{"formula": "intermetallic BaSrSn₂Bi", "sg": "Imm2", "xc": "r2SCAN+rVV10", "reflectance at 450 nm [%]": 39, "reflectance at 550 nm [%]": 42, "reflectance at 633 nm [%]": 41, "reflectance at 650 nm [%]": 41}